First-principles data

α-quartz GeO2 [P3_121, no. 152], point defect Pt_i | r²SCAN (remark: a lower state may be missing; the spin is unsure) | unpaired electrons (charge +3): 1 | unpaired electrons (charge +2): 0.0 | unpaired electrons (charge +1): 1 | unpaired electrons (charge 0): 0.0 | local moment on the Pt atom (charge +3, in its PAW sphere): 0.69 μB | local moment on the Pt atom (charge +1, in its PAW sphere): 0.71 μB
otherwise hydrogen-terminated Si(110) surface, band of the bend of SiH bonded to Ge and two Si (mixed with the wag of PH2 bonded to Ge; 3 modes per cell) at the reacting site after the step PH3(g) → PH2* + H* (at two bonded surface atoms (bare Ge and bare Ge)), cell area 1.3 nm² | GGA-PBEsol (remark: not checked against measurements; the product may have lower forms) | infrared intensity (per cell, field normal to the surface): 3.3 km/mol
*CNH2 → *CNH + *H on the Si/Ti-terminated Ti5Si3(0001) facet | rev-vdW-DF2 (remark: not checked against measurements; the program warned about an electronic state; an adsorbed atom has sunk below the surface) | reaction energy (each species adsorbed separately): -1.72 eV
AlN(0001), with OH on three in four of the top Al atoms and H2O on the rest, etch step *Al + *OH + HCl(g) → *Al-Cl + H2O(g) (HCl turning OH into H2O), 1.00 nm² cell | RPBE//r2SCAN+rVV10 (remark: not checked against measurements; a higher saddle may lie on the way; other bonds change too; the polar slab has an unscreened field; the saddle covers only a later part of the step; the saddle covers only part of the step; the saddle may be that of another motion; the surface is metastable, as it has a lower form) | reverse barrier (from the adsorbed products): -0.24 eV
InGaZnO4 [P2/m], Hf on In's site next to Zn on Ga's site, Ga and Zn ordered in rows, charge +1, spin 1/2, on the In site with 6 O at a mean 2.19 Å, about Cs symmetry, nucleus: Zn with 5 O at 1.96 to 2.20 Å, 2.05 Å from the atom with the most spin, mean of 2 alike | HSE06 (remark: the isotropic part lacks core polarization) | isotropic ⁶⁷Zn hyperfine coupling a: -11.6 MHz | axial ⁶⁷Zn hyperfine coupling b (A∥ = a + 2b): -0.53 MHz
Rh(hfac)(CO)2* → Rh(CF3C(O)CC(CF3)O)(CO)2* + H* on Rh(111) with 7.6 O atoms nm⁻² preadsorbed, 1.57 nm² cell, hfac: hexafluoroacetylacetonate | optB88-vdW//rev-vdW-DF2 (remark: the same calculation in rev-vdW-DF2 missed its lab check on clean surfaces' barriers; the layer rearranges into a higher form than its reference, and a lower one may exist; the layer has a lower arrangement that the search missed; the barrier may be too high, as the path starts above the reactants' lowest state; the surface itself rearranges; the search may have missed a lower arrangement of the layer) | activation barrier from the adsorbed reactant: 2.58 eV
non-crystalline Ga-Zn oxide of metal composition Ga:Zn = 1:2, O atom (bonded to 1 Ga and 2 Zn; 2.95 Å from the defect) at interstitial H (charge -1; as a hydroxyl; nearest metals Zn at 2.5 Å, Ga at 2.5 Å, Zn at 2.6 Å, Ga at 2.7 Å and Zn at 2.8 Å) | r²SCAN (remark: not checked against measurements; a learned potential made the glass; it may ionize in a larger cell; metals trap two of the electrons, and in HSE06 such forms are almost never as stable as charge +1; without the cell's charged background, about 0.2 eV higher per unit of positive charge; with the core hole its sign may differ) | initial-state O 1s binding-energy shift (relative to its element's mean in the defect-free film): -0.01 eV | initial-state O 1s binding-energy shift (relative to the same atom without the defect): -0.03 eV
vacancy-compensated Er-doped HfO2 (monoclinic, P21/c) with 6.25% Er on cation sites and 1.56% vacancies on O sites, -2% biaxial strain relative to the polar phase's (111) plane, lowest-energy orientation for this phase, one Hf30Er2O63 SQS cell | r2SCAN+rVV10 (remark: not checked against measurements; the monoclinic phase is strongly distorted) | energy relative to the polar Pca21 film: 5.6 meV per formula unit
non-polar orthorhombic (Pbcn) HfO2 with N on 3.12% of the anion sites and compensating vacancies on 1.56% of the O sites, Hf32O61N2 supercell in its lowest-energy orientation, clamped to the +2% biaxially strained (111) plane of the polar phase | r2SCAN+rVV10 | effective coordination number of Hf: 5.8 | mean bond length of Hf: 2.093 Å | effective coordination number of O: 2.9 | mean bond length of O: 2.095 Å | effective coordination number of N: 3.3 | mean bond length of N: 2.087 Å
amorphous mixed oxide of indium, gallium and zinc in the atomic proportions 2:3:1, In atom (bonded to 5 O at 2.08 to 2.20 Å), non-defective cell, melt-quench realization 4 | LAK on r2SCAN geometries (remark: such values missed their lab check, which had only other elements; a learned potential made the glass) | quadrupole coupling C_Q of ¹¹⁵In: -184 MHz
Pt(111) surface, no adsorbates or surface termination groups, reaction N2H4 → NH2* + NH2* (dissociative adsorption), 1.07 nm² surface cell | r2SCAN+rVV10 (remark: this method missed its lab check on barriers; a structure isn't fully relaxed) | reverse barrier: 0.32 eV
non-crystalline In-Ga oxide of metal composition In:Ga = 1:2, O atom (bonded to 3 In and 1 Ga at 1.95 to 2.24 Å), non-defective cell, melt-quench realization 3 | LAK on r2SCAN geometries (remark: such values missed their lab check; a learned potential made the glass; the sign means little, as η is near 1) | quadrupole coupling C_Q of ¹⁷O: 1.15 MHz
Ag(111) (clean surface), ordered monolayer of the carboxylic acid C12H24O3 (R-COOH → RCOO* + ½ H2, R = 11-hydroxyundecyl), areal density 3.97 nm⁻², 2-molecule supercell | BEEF-vdW on rev-vdW-DF2 geometries (remark: not checked against measurements) | reaction energy per molecule (from the uncoated surface and the gas, negative if favourable): -0.64 eV | work function of the uncoated surface: 4.64 eV
interstitial O near the a-HfO2/a-In2O3 interface, 2.4 Å into the amorphous HfO2 from interface 1, bonded to 1 Hf + 2 O at charge +2, bonded to 2 Hf + 2 In at charge -2, Fermi level at the VBM of amorphous In2O3, against O2 molecules | HSE06 (remark: one site in one model; its depth differs with its charge; not checked against measurements) | formation energy (charge +2): -0.76 eV
reaction MoO2(acac)2* → MoO2(CH3C(O)CHC(CH2)O)(acac)* + H* on Mo(321) precovered with 1.2 acac per nm², 1.67 nm² cell, acac: acetylacetonate | optB88-vdW//rev-vdW-DF2 (remark: the same calculation in rev-vdW-DF2 missed its lab check on clean surfaces' barriers; the clean surface was searched harder than the layer; it binds differently on the clean surface) | energy of the transition state less that on the clean surface, both relative to the gas: 0.79 eV
aminated monoclinic HfO2(001) (bridging NH2: 3.8 nm⁻², bridging OH: 3.8 nm⁻²), O atom (in ClMoO2; bonded to Mo) of the adsorbed product of the step N-H* + MoO2Cl2 → N-MoO2Cl* + HCl, surface concentration Γ = 0.95 nm⁻² | HSE06 ΔSCF on r2SCAN+rVV10 geometries (remark: its lab check passed, but had no case like this; the surface is metastable, as it has a lower form; the product may have lower forms) | core-level O 1s binding-energy shift (relative to the substrate's own line): 0.76 eV